| formula | space group | theory | result |
|---|---|---|---|
| Na3MnFe2O6 | P-1, #2 | r2SCAN+U | largest atomic moment 3.98 μB; magnetisation 0.55 T; lead of parallel spins over the best other order -23 meV per magnetic atom |
| Ra2LuNbO6 | P63mc | r²SCAN | net moment 0.0 μB per atom |
| MgCrV2O6 | R3, #146 | r²SCAN | density 4.64 g/cm³; cohesive energy 5.81 eV/atom |
| Ag2ScCrO4 | R-3m | r2SCAN+U | density 6.06 g/cm³; energy above competing phases 24 meV/atom |
| Li3GaAs2 | I-42d, #122 | r²SCAN | density 3.72 g/cm³; energy above competing phases -29 meV/atom; cohesive energy 2.95 eV/atom |
| Ni2SeI | Pmmn, #59 | r2SCAN+rVV10 | density 6.40 g/cm³; energy above competing phases 159 meV/atom; cohesive energy 3.65 eV/atom; states at Fermi level 0.75 per eV per atom |
| CaCu2O2 | I41/amd, #141 | r2SCAN+rVV10 | density 5.16 g/cm³; energy above competing phases 86 meV/atom; cohesive energy 4.80 eV/atom |
| Li3Mn2Fe3O8 | Pc, #7 | r²SCAN | energy of formation -1.9 eV per atom |